- LaCu7O12 in Im-3: r2SCAN+U volumetric mass density 6.62 g/cm³, energy relative to competing phases 83 meV per atom